Simulation summary

We ran hybrid DFT (HSE06) on V₆PbBa₂O₁₈ (C222) and found that its mean Pb–neighbor distance (8 nearest neighbors) is 2.715 angstrom.

We ran DFT (PBEsol) on Sn₂PbBaF₈ (Imm2) and found that its mean Pb–neighbor distance (8 nearest neighbors) is 2.577 angstrom.